Calculated properties

| Formula | Space group | Theory | Shear elastic modulus [GPa] | Modulus of elasticity [GPa] |
|---|---|---|---|---|
| S3SeZn4 | P63mc | r2SCAN | 34 | 88 |
| Nd2Bi | I4/mmm | r²SCAN+rVV10 | 33 | 83 |
| Gd3O6Sc | P21/c | r2SCAN | 66 | 173 |
| TmCuO3 | Pnma | r²SCAN+U+rVV10 | 92 | 240 |